{"compound": "Cu", "space_group": "Fm-3m", "system": "randomly placed Sb atoms on Cu sites, 12.0 per 100 lattice sites", "method": "LDA on PBEsol geometries", "remark": "the lattice partly rebuilt itself on relaxing; a cell changed shape, which a film might not allow", "density of states at the Fermi level [states/(eV atom)]": 0.30}
{"compound": "Mn adatom on freestanding pristine 1H-WSe2 monolayer, biaxially stretched by 2%", "method": "HSE06+rVV10 on r²SCAN+rVV10 geometries", "remark": "the same calculation in r2SCAN+rVV10 missed its lab check", "binding energy (at its deepest site, against the free atom, positive if bound) [eV]": -0.05, "energy relative to the free atom (at the transition state for passing through) [eV]": 0.81}
{"compound": "amorphous In-Ga-Zn oxide (In:Ga:Zn = 4:1:1)", "system": "O atom (bonded to 4 In; 3.30 Å from the defect) at an O vacancy holding two H (charge +2; as one H on metal and a hydroxyl; the missing O was bonded to 4 In; nearest metals In at 2.1 Å, In at 2.3 Å, In at 2.5 Å, In at 2.6 Å and Ga at 3.3 Å)", "method": "r2SCAN", "remark": "not checked against measurements; a learned potential made the glass; without the cell's charged background, about 0.2 eV higher per unit of positive charge; with the core hole its sign may differ", "initial-state O 1s binding-energy shift (relative to its element's mean in the defect-free film) [eV]": 0.31, "initial-state O 1s binding-energy shift (relative to the same atom without the defect) [eV]": 0.13}
{"compound": "near-interface C_Si centre for SiO2 on the polar faces of 4H-SiC, interface model 3", "system": "0.8 Å into 4H-SiC from interface 1, the Si face (0001) against SiO2, site bonded to 3 C + 1 O", "method": "r2SCAN", "remark": "one site in one model; the same calculation in HSE06 missed its lab check", "effective correlation energy U (charge 0) [eV]": 2.12, "effective correlation energy U (charge -1) [eV]": 0.83}
{"compound": "amorphous In-Ga-Zn oxide (In:Ga:Zn = 3:2:1)", "system": "O atom (bonded to 3 In and 1 Zn; 3.02 Å from the defect) at an O vacancy (charge +2; the missing O was bonded to 1 In and 2 Ga; nearest metals Ga at 1.9 Å, Ga at 2.1 Å, In at 2.1 Å, In at 3.3 Å and Ga at 3.5 Å)", "method": "LAK on r²SCAN geometries", "remark": "such values missed their lab check; a learned potential made the glass; includes a lasting rearrangement of the glass", "quadrupole coupling C_Q of ¹⁷O [MHz]": 3.31}
{"compound": "clean monoclinic HfO2(-111) surface", "system": "C atom (in C9H21O3Ti; bonded to H, O and 2 C; one of 3 alike) of the adsorbed product of the step Ti(OiPr)4 → Ti(OiPr)3* + OiPr*, coverage 0.76 × 10¹⁴ cm⁻²", "method": "PBEsol ΔSCF on r²SCAN+rVV10 geometries", "remark": "not checked against measurements; the product may have lower forms", "core-level C 1s binding-energy shift (relative to C bonded to H, O and 2 C in gaseous Ti(OiPr)4) [eV]": -0.01}
{"compound": "first transition state in the aqueous cleavage of the Si-O bond of Si(CH3)F2-OSiH3 (a cluster model of a low-k organosilicate) by water (helped by H3PO4)", "system": "3 further explicit waters, etchant at 1 mol/L, associative path; at this point: Si-O forms", "method": "ωB97M-V/SMD//B3LYP-D4", "Si-O Wiberg bond order (bond to the leaving group)": 0.72, "intrinsic atomic orbital charge on the central Si [e]": 1.90, "intrinsic atomic orbital charge on the leaving O [e]": -1.00, "Si-O Wiberg bond order (forming bond)": 0.20}
{"compound": "aqueous cleavage of the Si-H bond of SiH(CH3)2-H (a cluster model of hydrogen-rich SiC or SiCO) by water", "system": "direct reaction in pure water with 3 more waters included explicitly, no intermediate adduct", "method": "r²SCAN-D4/SMD//B3LYP-D4", "remark": "this method missed its lab check", "Gibbs energy barrier at 25 °C (largest rise from the reactants or any minimum reached first) [kJ/mol]": 129.5, "log10 of the Eyring rate per bond in s⁻¹ (25 °C, in pure water)": -9.9}
{"compound": "adsorbed SiH3SiH2 on iPr-dad-precovered (0.6 nm⁻²) Ni/Si-terminated NiSi(111)", "system": "1.54 nm² cell, iPr-dad: 1,4-diisopropyl-1,4-diazabutadiene", "method": "optB88-vdW//rev-vdW-DF2", "remark": "the same calculation in rev-vdW-DF2 missed its lab check on clean surfaces; the clean surface's cell may differ in width", "change in adsorption energy from the clean surface (positive if weaker) [eV]": -0.08}
{"compound": "ordered Mg0.25Zn0.75Se", "space_group": "No. 215", "system": "substitutional carbon on the zinc site, alloy with an ordered atomic arrangement", "method": "HSE06", "distance from the C atom to its nearest neighbour, Se (charge -3) [Å]": 1.88, "displacement of the C atom from the lattice site (charge -3) [Å]": 2.40}
{"compound": "solid Cr(C10H15N)(CO)3 (C10H15N has SMILES CC(c1ccccc1)N(C)C)", "system": "crystal of discrete molecules, P212121, 4 f.u. per primitive cell", "method": "r²SCAN-D4//rev-vdW-DF2", "remark": "the same calculation in rev-vdW-DF2 missed its lab check on differences between like compounds; melting and decomposition are ignored; this method overstates metal-organics' vapor pressures, on average over tenfold", "log10 of the vapor pressure in Pa (25 °C)": -1.4, "log10 of the vapor pressure in Pa (75 °C)": 1.2, "log10 of the vapor pressure in Pa (125 °C)": 3.1, "log10 of the vapor pressure in Pa (175 °C)": 4.6, "sublimation temperature at a vapor pressure of 1 Torr [K]": 371}
{"compound": "amorphous Al2O3 on the (001) surface of bixbyite In2O3", "system": "O atom (bonded to 4 Al at 1.85 to 2.11 Å; 4.6 Å from the defect's centre; 5.1 Å into the amorphous Al2O3 from the interface) at an O vacancy (charge 0; 1.9 Å into the amorphous Al2O3 from the interface) in a stack", "method": "r²SCAN ΔSCF on HSE06 geometries", "remark": "atoms' shifts narrowly missed their lab check; one small model of the interface; includes this model's interface dipole", "core-level O 1s binding-energy shift (relative to the mean line inside the bixbyite In2O3 without the defect) [eV]": 1.63}